Calculated properties

formula; space group; case; theory; remark; result
B11 AuTi; -; -; r²SCAN; -; "electronic density of states near the Fermi level (within about 0.2 eV) 0.504 states/eV per atom; average band velocity magnitude at EF 4.433 10⁵ m/s"
ClHLi₂; R-3m, rhombohedral; -; SCAN; doubtful; harmonic average of the effective mass of holes over crystal directions 0.870 mₑ
Nb4AlGeC2; P-6m2; -; HSE06; without LO-TO splitting; highest Γ-point phonon frequency 643 cm⁻¹
CSiZr₂; P6₃/mmc, hexagonal; -; r2SCAN+SOC; -; volume 16.2 Å³ per atom
rock-salt zinc oxide; Fm-3m, cubic; -1.5% uniaxial deformation along [111]; PET-MAD-S 1.6 (machine-learned potential); -; "strain energy Es 1.648 meV/atom; stress along the uniaxial loading direction (positive for tension) -3.608 GPa"
HfN₈Si₅; I-4, tetragonal; -; DD-RSH-CAM; -; calculated band gap 5.38 eV
lutetium copper arsenide (LuCu₂As₂); P-3m1, trigonal; -; r²SCAN; -; volume 18.0 Å³ per atom
strontium nickel fluoride (Sr₂NiF₆); P-3m1, trigonal; -; WC; -; maximum atom-resolved spin moment 1.638 Bohr magnetons
HfPtTe4; P1; -; rev-vdW-DF2; -; electronic density of states near the Fermi level (within about 0.4 eV) 0.308 states/eV per atom
Hg₂S₂Te₃Zn₃; R3m, rhombohedral; +1.5% uniaxial deformation along [1-100]; MACE-MPA-0 (machine-learned potential); -; "strain energy Es 0.817 meV/atom; stress along the uniaxial loading direction (positive for tension) 0.602 GPa"
BaO₁₁Sb₂Ta₂; Cm, monoclinic; -; r²SCAN; -; enthalpy of formation -2.37 eV per atom
Fe-Co-Pt-Ni compound Fe₂Co₃Pt₂Ni; Amm2, orthorhombic; -; PBEsol; -; magnetic moment 1.51 Bohr magnetons per atom
Ag₃KS₂Se₂Zr; Cmm2, orthorhombic; (001) in-plane biaxial strain of +3%; GLLB-SC; -; calculated band gap 2.33 eV
Li-Nb-Pt compound LiNbPt₂; P4/mmm, tetragonal; -; PBEsol; doubtful; average band velocity magnitude at EF 5.751 10⁵ m/s
lutetium copper phosphide (LuCu₃P₂); P-3m1, trigonal; -; PET-OMat-S (machine-learned potential); -; "single-crystal elastic constant C11 210.7 GPa; single-crystal elastic constant C12 100.8 GPa; single-crystal elastic constant C13 72.19 GPa; single-crystal elastic constant C33 135.1 GPa; single-crystal elastic constant C44 15.78 GPa"
RbSbTe2; R3m; -; PBEsol; -; bulk modulus K 28 GPa
BeAs2; C2/c; -1.6% biaxial strain in the (001) plane; HSE06; -; "distance from arsenic to the furthest atom in its first coordination sphere 2.416 Å; strain along the (001) plane normal 1.105 %"
rubidium samarium oxide (RbSmO₂); R-3m, rhombohedral; +0.75% uniaxial deformation along [0001]; r²SCAN; -; "electronic density of states near the Fermi level (within about 0.2 eV) 1.322 states/eV per atom; average band velocity magnitude at EF 0.244 10⁵ m/s; spin polarization ratio near the Fermi energy 100 %; maximum atom-resolved spin moment 4.882 Bohr magnetons"
Cu₂HgS₄Si; I-42m, tetragonal; at 2 GPa; HSE06; -; volumetric change -2.476 %
Ag-Au-Cu compound Ag₂AuCu₅; Amm2, orthorhombic; -; r²SCAN; doubtful: two programs disagree under PBEsol; real refractive index (193 nm) 1.117
gallium aluminum arsenide (GaAl₄As₅); I-4m2, tetragonal; -; GFN1-xTB (tight binding); -; elastic-constant Debye temperature TD 309.4 K
LuTaS4; P2/m; -; r2SCAN+D3(BJ); -; average nearest-neighbor distance at the 6-coordinate Lu site 2.630 Å
manganese gallium germanide (Mn₅Ga₂Ge); I-4m2, tetragonal; biaxially strained by +2% in the (001) plane, cell otherwise fixed; r²SCAN; not the ground state; "electronic density of states near the Fermi level (within about 0.4 eV) 0.729 states/eV per atom; maximum atom-resolved spin moment 3.968 Bohr magnetons; strain energy Es 5.498 meV/atom; mean biaxial stress (tension positive) 2.858 GPa"
lead zinc molybdenum oxide (Pb₂ZnMoO₆); I4/m, tetragonal; -; PBEsol; -; calculated band gap 1.56 eV